DFT results

1. low-density amorphous structure of InGaZnO4 at 5.53 grams per cubic centimetre, Ga atom (neighbours O at 1.87, 1.92, 1.96 and 2.01 Å; nearest metal Zn at 2.76 Å; 2.02 Å from the defect) with the most spin in its sphere at an O vacancy with one H 2.6 Å away (charge 0; as H on metal; the missing O was bonded to 1 Ga and 3 Zn; the metals nearest to the vacant site are Ga at 2.0 Å, Zn at 2.3 Å, Zn at 2.6 Å, Zn at 2.8 Å and Zn at 3.3 Å): LAK on r²SCAN geometries (remark: a learned potential made the glass; the structure isn't a minimum in HSE06; it may ionize in a larger cell; this form is never the stable one in HSE06) s-projected atomic spin population (PAW sphere) 0.072 electrons, p-electron spin moment of the atom within its PAW sphere 0.055 electrons, n_d↑ − n_d↓ in the atom's PAW sphere 0.007 electrons